crystal & space group & functional & plasma frequency ω$_p$ [eV] & square root of the mean-square Fermi velocity [×10⁵ m/s] & ρλ [×10⁻¹⁶ Ω m²] & lowest Drude plasma frequency [eV] & largest intraband plasma frequency [eV] & resistivity × MFP along the best axis [×10⁻¹⁶ Ω m²] \\
\hline
K3U2TiS6 & C2/m & DFT (r2SCAN) & 1.32 & 2.60 & 76.7 & 0.29 & 1.63 & 50.7 \\
SrLa$_2$Ag$_2$ & P4/mbm & DFT (r2SCAN) & 2.63 & 2.58 & 20.0 & 2.57 & 2.73 & 17.6 \\
Na$_2$Cr$_2$VTe$_6$ & C2/m & r²SCAN+rVV10 & 2.12 & 4.22 & 50.9 & 0.44 & 2.75 & 31.6 \\
Au2AlTe3 & Cc & r²SCAN+rVV10 & 2.66 & 4.48 & 33.0 & 2.37 & 3.07 & 24.1 \\